Calculated properties

## lithium niobium oxide Li3Nb16O32 (space group #2)
r2SCAN results
formation energy: -2.67 eV/atom

## cesium scandium telluride CsSc3Te4 (space group #164)
PBEsol results
volume: 29.6 Å³/atom

## titanium tantalum tin oxide Ti6TaSnO (space group #31), (010) surface plane
r2SCAN results
surface energy: 1.90 J/m2

## IrCu2Zn5 (space group P4/mmm), (113) surface
r2SCAN results
work function: 4.55 eV

## hafnium platinum antimonide Hf3Pt3Sb4 (space group #220)
r2SCAN results
computed band gap: 0.98 eV

## Na2MoTe4O12 (space group #15)
r2SCAN results
formation energy: -1.50 eV/atom

## K2PbSnBr2Cl4 (space group P1), (01-1) surface
r2SCAN+rVV10 results
remark: perhaps lowered by a distortion
surface energy: 0.28 J/m2

## Mn2FeRh4Sb (space group I4/mmm)
r2SCAN results
bulk modulus: 186 GPa